formula  system  functional  remark  energy change from the bare film (per pair of charges put on the faces, taking up HF, negative if favorable) [eV]
isolated slab with 8 metal-atom layers built from bulk ferroelectric Pca21 HfO2 in the (101) orientation  polar direction c, 36 Å² surface cell with 1 H⁺ attached to the negative face and 1 F⁻ to the positive face  r2SCAN on r2SCAN+rVV10 geometries  not checked against measurements; the bare film is only metastable  -3.946